Simulation summary

Crystal  Case  Functional  Remark  Result
F⁻ attack on the germanium model cluster Ge(OH)$_{3}$-GeH$_{3}$ with Ge–Ge bond rupture in aqueous solution  with 3 extra explicit water molecules and 1 M etchant, via an associative route  LC-ωPBE-D3(BJ)/SMD//B3LYP-D4  this method missed its lab check; in ωB97M-V/SMD it lies below a neighboring minimum, so is no barrier from that side  G(TS1) − G(separated reactants) for Ge–F formation at 25 °C 42.1 kJ mol⁻¹
the aqueous oxidation of the Si-H bond of SiH(SiH3)2-H (a cluster model of silicon) by H2O2  3 further explicit waters, etchant at 1 mol/L, multistep oxidation  DLPNO-CCSD(T)/CBS//B3LYP-D4 plus ωB97M-V/SMD solvation  this method missed its lab check; in ωB97M-V/SMD it lies below a neighboring minimum, so is no barrier from that side  first transition-state Gibbs energy referenced to infinitely separated reactants (silicon–oxygen bond formation and 2 hydrogen transfers, 25 °C) 124.7 kJ mol⁻¹
breaking of the Ge-O bond in a cluster model of SiGe oxide, GeF$_{3}$-OSiH$_{3}$, on reaction with HCl in the aqueous phase  associative mechanism, 3 additional explicit waters, preformed etchant complex at 1 mol/L  ωB97M-V/C-PCM//B3LYP-D4  this method missed its lab check; no saddle was found, so a constrained structure stands in for it; in ωB97M-V/SMD it lies below a neighboring minimum, so is no barrier from that side  G(TS1) − G(separated reactants) for Ge–Cl formation at 25 °C 31.0 kJ mol⁻¹
the aqueous cleavage of the Si-Ge bond of Si(GeH3)2F-GeH3 (a cluster model of SiGe) by F⁻  3 further explicit waters, etchant at 1 mol/L, associative path  ωB97M-V/C-PCM//B3LYP-D4  this method missed its lab check; no saddle was found, so a constrained structure stands in for it; in ωB97M-V/SMD it lies below a neighboring minimum, so is no barrier from that side  G(TS1) − G(separated reactants) for Si–F formation at 25 °C 40.8 kJ mol⁻¹; ΔG(TS3, Si–O formation) vs. separated reactants at 25 °C 38.7 kJ mol⁻¹